Computed values

[r2SCAN-L] PtAg₄Cu₃ (Pmmm) (remark: doubtful: it includes the strain energy of another functional's geometry): formation energy = 0.06 eV/atom
[r2SCAN meta-GGA] KCrS₂ (R3m), neutral O in an interstitial position (Oᵢ), relative to the pure elements, supercell of 28 atoms: formation energy E_f = -1.08 eV
[r2SCAN meta-GGA] SnGe₉Si₂ (P4̄m2), neutral Ge on the Sn site (Ge(Sn)), relative to the pure elements, supercell of 48 atoms: formation energy E_f = -0.26 eV
[r2SCAN meta-GGA] Ir₅Pt (Cmmm), (010) facet, 17.3-Å-thick slab: mean NN distance = 2.679 angstrom, slab thickness between the outermost nuclei = 15.33 angstrom, shortest interatomic distance d_min = 2.660 angstrom
[DFT (PBEsol)] Ga2STe2 (Imm2), (100) surface, 12.3 Å film: E_vac − E_CBM = 4.09 eV
[HSE06 hybrid DFT] ordered Mg₆ZnIn₁.₅Ga₀.₅ (P6̄): formation energy = -0.10 eV/atom
[r2SCAN-L] Pd₂NiAu (P4/mmm), substitutional Hg impurity at the Au site (Hg(Au)), 1 out of 8 (remark: doubtful: it includes the strain energy of another functional's geometry): substitutional energy = 0.04 eV
[HSE06 hybrid DFT] Ta₂WMo₂ (Fmm2), (010) facet, 6.8-Å-thick slab: calculated bandgap = 0.00 eV